First-principles data

A neutral Ca vacancy in PbCl2-type CaF2 (Ca-rich) was studied in r²SCAN, where its formation energy equals 14.6 eV. Within r2SCAN with HSE06 band edges, Cl incorporated on the O sublattice in inverse spinel MgGa2O4 (Imma, orthorhombic) (site 8i at 0.24 0.25 0.0) is found to have an E(1+/0) - E_VBM of 4.51 eV and an E_CBM - E(1+/0) of 0.04 eV. Within r2SCAN with HSE06 band edges, Sb incorporated on the Te sublattice in monoclinic Na4MgTeO6 (C2, monoclinic) (remark: further charges may be stable) is found to have a zero-phonon transition energy for electron capture by the q = 0 defect of 2.60 eV, a reorganization energy for electron capture by the q = 0 defect of 1.47 eV, an average phonon energy for electron capture in charge state 0 of 55 meV, a lower bound on the Huang–Rhys factor S for electron capture in charge state 0 of 26.6, a classical electron capture barrier for charge state 0 of 0.21 eV and a luminescence band maximum for radiative capture of an electron by the defect with charge 0 of 1.12 eV. Within DD-RSH-CAM, Li incorporated on the Mg sublattice in rhombohedral MgSn(BO3)2 (R-3, rhombohedral) (remark: further charges may be stable) is found to have an E(0/1−) - E_VBM of 2.32 eV and an E_CBM - E(0/1−) of 5.54 eV.